Computed values

RhZr8 in I4/mmm
functional: PBEsol+DMFT
largest lasting moment of a d shell in the paramagnet: 0.037 μB
largest instantaneous moment of a d shell: 1.235 μB
mass enhancement of the quasiparticles: 1.005

Mg2RuH6 in Fm-3m
functional: PBEsol+DMFT
largest lasting moment of a d shell in the paramagnet: 0.054 μB
largest instantaneous moment of a d shell: 1.199 μB

Sn3NbS2Se6 in P3m1
functional: PBEsol+DMFT
largest lasting moment of a d shell in the paramagnet: 0.338 μB
largest instantaneous moment of a d shell: 1.720 μB
mass enhancement of the quasiparticles: 1.247

K2NiF4-type VSr2O4, -1% biaxial strain in the (100) plane
functional: PBEsol+DMFT
largest lasting moment of a d shell in the paramagnet: 0.694 μB
largest instantaneous moment of a d shell: 1.575 μB
mass enhancement of the quasiparticles: 2.165